PET-OMat-S (machine-learned potential) run on hexagonal intermetallic AuZn5 [#189] finished: shear modulus (Hill average) = 22.84 GPa, Young's modulus (Hill average) = 62.25 GPa, elastic constant C11 = 147.5 GPa, elastic constant C12 = 70.47 GPa, elastic constant C13 = 77.18 GPa, elastic constant C33 = 66.40 GPa